compound & symmetry & system & functional & remark & average electron effective mass [m₀] \\
\hline
Cs-Li-Tl-Bi compound CsLiTlBi & R3m & - & MGGAC & - & 0.31 \\
lead zinc oxide PbZn$_7$O$_8$ & P3m1 & biaxial ε$_∥$ = +1.5%, (0001) plane & GGA-PBEsol & - & 0.59 \\
CsTlSnF6 & P312 & - & GGA-PBEsol & doubtful & 2.18 \\
C2CdN2 & P42/mnm & - & r2SCAN+D3(BJ) & - & 0.91 \\
rubidium lanthanum lutetium telluride Rb$_2$LaLuTe$_4$ & P2/m & - & GGA-PBEsol & doubtful & 0.45 \\
GeH$_3$BCl$_5$NSi & P2$_1$/m & at a pressure of 3 GPa & rVV10 & - & 1.83 \\
Mo3Se2S2Te2 & Cm & at 1.5 GPa & rVV10 & doubtful & 0.66 \\
LiICl2 & P63/mmc & at 0.5 GPa & r2SCAN meta-GGA & - & 0.54 \\
strontium platinum hydride SrPtH$_4$ & Immm & applied [001]–[100] shear of +2.25% & r2SCAN-L & - & 0.31 \\
CdGeCl4 & C2/m & - & DFT-LDA & - & 0.62 \\
C$_6$HF$_5$O & Cc & uniaxial strain ε = -2% along [100] & rVV10 & - & 0.64 \\
C$_{23}$H$_{11}$F$_5$Te$_2$S$_2$ & P$\bar{1}$ & - & BEEF-vdW & - & 3.28 \\
SO2 & Aea2 & at 0.5 GPa & HSE06+D3 & - & 2.48 \\
InPS & C2/m & - & PBEsol+D3(BJ) & - & 0.23 \\
C$_4$H$_{16}$B$_5$NO$_{11}$ & P1 & biaxial ε$_∥$ = -0.75%, (001) plane & rVV10 & doubtful: the cell isn't fully relaxed & 0.72 \\
barium indium aluminum oxide BaInAlO$_4$ & I4mm & - & WC & - & 0.25 \\
KYHfTiO$_6$ & F$\bar{4}$3m & at a pressure of 4 GPa & GGA-PBEsol & - & 0.49 \\
ilmenite-type ZnGeO$_3$ & R$\bar{3}$ & applied [0001]–[1$\bar{1}$00] shear of +2.25% & r2SCAN meta-GGA & - & 0.25 \\
rubidium indium gallium iodide RbIn$_2$GaI$_4$ & P2/m & - & GGA-PBEsol & doubtful & 0.29 \\
barium selenide BaSe & P6$_3$/mmc & - & WC & - & 0.54 \\
KB$_2$AsO$_6$ & R$\bar{3}$ & - & GGA-PBEsol & - & 1.05 \\
K3Ca2F7 & I4/mmm & - & GGA-PBEsol & - & 0.57 \\
In$_4$AlP$_4$As & R3m & biaxial ε$_∥$ = -1%, (11$\bar{2}$0) plane & GGA-PBEsol & - & 0.06 \\
RbTl3I4 & Cmmm & - & GGA-PBEsol & doubtful & 0.31 \\